TASK run on an O vacancy near the interface of amorphous La2O3 on amorphous SiO2, 6.0 Å into the amorphous SiO2 from interface 1 (remark: one site in one model; shallow levels aren't counted) finished: stable charge state q for any EF in the a-La2O3 gap = 0.00 e